At the PET-OMAD-S (machine-learned potential) level, BaSrHf2O6 (space group P4/mmm, no. 123) (+1% equibiaxial strain in (001)) shows an energy relative to the unstrained cell of 3.233 meV/atom and a mean in-plane stress, positive in tension of 3.614 GPa.
At the LDA level, tetragonal barium titanium oxide (ε_biax = +1.6% in the (110) plane, all other strains zero) shows an energy relative to the unstrained cell of 7.066 meV/atom and a mean in-plane stress, positive in tension of 5.453 GPa.
At the SevenNet-0 (machine-learned potential) level, CsSc3Au2Te6 (space group C2/m, no. 12) (under uniaxial strain of +0.75% in the [010] direction) shows an energy relative to the unstrained cell of 0.183 meV/atom and a uniaxial stress, positive in tension of 0.246 GPa.
According to PET-OMAD-S (machine-learned potential), ScInO3 (space group R3c, no. 161) (-2% equibiaxial strain in (0001)) has an energy relative to the unstrained cell of 9.341 meV/atom and a mean in-plane stress, positive in tension of -6.240 GPa.
At the PBE level, SnSiO4 (space group Cmmm, no. 65) (+1% axial strain along [100] at fixed cross-section) shows an energy relative to the unstrained cell of 1.321 meV/atom and a uniaxial stress, positive in tension of 4.643 GPa.
At the r2SCAN level, an atomically thin sheet of Zr2TaNbS4Se4 (biaxially strained in plane by +0.75%) shows an energy relative to the unstrained cell of 1.179 meV/atom and a mean in-plane stress, positive in tension of 0.725 N/m.
According to rVV10, PbSeO3 (lead selenite) (space group P2_1/m, no. 11) (ε_biax = +1.6% in the (001) plane, all other strains zero) has an energy relative to the unstrained cell of 3.324 meV/atom and a mean in-plane stress, positive in tension of 1.892 GPa.
At the PBEsol level, Zn2SnGeO6 (space group R3, no. 146) (ε_biax = +1.6% in the (0001) plane, all other strains zero) shows an energy relative to the unstrained cell of 7.668 meV/atom and a mean in-plane stress, positive in tension of 7.562 GPa.